Calculated properties

trigonal Ga2SeS [P3m1], freestanding sheet, 2-layer stack
functional: PET-OMAD-S+D3(BJ) (machine-learned potential)
cleavage energy: 0.53 J/m²

wurtzite CdSe(10-10) slab, 3.8-Å-thick slab
functional: HSE06
electron affinity: 3.53 eV
lab value: CdSe (P63mc): electron affinity 4.95 eV (approximate value)

hexagonal MgSnN2(11-20) slab [P-6m2], 5.6-Å-thick slab
functional: WC
remark: doubtful
work function: 4.67 eV

monoclinic Sn2Ge6TeSSe6 [Cm]
functional: PET-MAD-S 1.6 (machine-learned potential)
remark: doubtful: it includes the strain energy of another functional's geometry
energy of formation: -0.20 eV per atom